Calculated properties

r2SCAN gives hexagonal Y3PdAl5 intermetallic (P-62m) a mean interband ε2 from 800 to 2500 nm of 26. r2SCAN predicts that orthorhombic scandium rhodium arsenide (Sc3Rh4As4) (Immm) has a mean interband ε2 from 800 to 2500 nm of 23. r2SCAN gives monoclinic Y4SbAsS2 (P2/m) a mean interband ε2 from 800 to 2500 nm of 7.7. r2SCAN predicts that monoclinic Ag2Au2Zn3 intermetallic (C2/m) has a mean interband ε2 from 800 to 2500 nm of 38. r2SCAN predicts that orthorhombic tantalum platinum carbide (Ta4PtC2) (Cmcm) has a mean interband ε2 from 800 to 2500 nm of 49. r2SCAN predicts that FePt4Ag (P4/mmm) has a mean interband ε2 from 800 to 2500 nm of 40. r2SCAN predicts that hexagonal calcium copper gallium silicide (Ca3CuGa3Si2) (P-62m) has a mean interband ε2 from 800 to 2500 nm of 28. r2SCAN predicts that rhombohedral Bi3O3S (R-3) has a mean interband ε2 from 800 to 2500 nm of 11.